DFT results

According to DFT (PBEsol), ScGaAl₂N₄ (space group Pm) (remark: without LO-TO splitting) has a highest zone-center phonon frequency of 752 cm-1.
At the WC level, Ca₂PtPd (space group Fm3̄m) shows a density of states within about 0.2 eV of the Fermi level of 0.250 states/eV per atom and a mean Fermi velocity of 5.371 10⁵ m/s.
At the PET-OMat-S (machine-learned potential) level, Pr₂Ag₂ZnHgGa₄ (space group C222) shows a volume of 21 Å³/atom.
At the r2SCAN meta-GGA level, Ga₆N₂P₂SbAs (space group P1) shows a lowest optical phonon at the zone centre (negative if imaginary) of 74.97 cm⁻¹.
At the DFT (PBEsol) level, TaWRu₄Pt₂ (space group C2/m) shows a formation energy of -0.3 eV/atom.
At the rev-vdW-DF2 level, Zr2Ge (space group I4/mcm) shows a formation energy of -0.7 eV/atom.
At the rev-vdW-DF2 level, SrPb₂Te₃ (space group P3̄m1) shows a formation energy of -0.9 eV/atom.
According to BLYP+U, K2ZnGeO4 (space group I-4) (remark: doubtful) has a hole mass (harmonic mean over directions) of 5.026 m_e.